First-principles data

Q: What does MACE-MPA-0 (machine-learned potential) give for AlIrCoTa (Pmmm) (remark: without LO-TO splitting)?
A: The top optical phonon is 343 cm⁻¹.

Task: estimate the rVV10 result for TiPt2S2Se4 (Cm) (on the lattice of ZrPt2S2Se4) (remark: without LO-TO splitting).
Answer: top optical phonon 363 cm⁻¹

Task: estimate the HSE06+D3 result for Ca2AsPS6 (R3) (ε_biax = +1% in the (0001) plane).
Answer: volume 25.5 Å³ per atom

Q: What does HSE give for Al2GeS (I-42d) (ε_biax = -1.5% in the (110) plane)?
A: The theoretical band gap is 1.70 eV.

Q: What does r²SCAN+rVV10 give for Cu5Rh (P4/mmm)?
A: The energy of formation is 0.04 eV per atom.

Q: What does r²SCAN give for Ti4WCu3 (P4/mmm)?
A: The elastic constant C13 is 117.2 GPa, the elastic constant C33 is 186.9 GPa, the elastic constant C44 is 65.21 GPa, the largest spin moment on one atom is 0.806 μB, the Poisson's ratio (Hill average) is 0.336 and the longitudinal speed of sound in a polycrystal is 5.269 km/s.

Task: estimate the r²SCAN result for GaAl2P2As (P3m1).
Answer: lattice constant a 3.914 Å, lattice constant c 9.582 Å, density 3.404 g/cm³, mean distance to the nearest neighbour 2.380 Å, shortest distance from As to its first shell of neighbours 2.418 Å and longest distance from As to its first shell of neighbours 2.450 Å

Q: What does r²SCAN+SOC give for NaGeSb (P63mc) (ε_biax = +1% in the (0001) plane)?
A: The volume is 28.2 Å³ per atom.

Task: estimate the LDA+U result for VMnInH6 (P312).
Answer: density of states within about 0.2 eV of the Fermi level 0.030 states/eV per atom, spin polarisation near the Fermi level -16.98 % and largest spin moment on one atom 1.654 μB

Task: estimate the PET-OMat-S (machine-learned potential) result for ScYC (P2/m) (uniaxial ε_[010] = +2.4%, ε⊥ = 0).
Answer: energy relative to the unstrained cell 5.295 meV/atom and uniaxial stress, positive in tension 3.385 GPa

Task: estimate the DFT-LDA result for RuIr2 (P-3m1).
Answer: resistivity times mean free path, ρλ (in the basal plane) 3.686 10⁻¹⁶ Ω m² and resistivity times mean free path, ρλ (along c) 4.921 10⁻¹⁶ Ω m²

Task: estimate the r²SCAN+SOC result for GaInHf4 (C2/m).
Answer: theoretical band gap 0.00 eV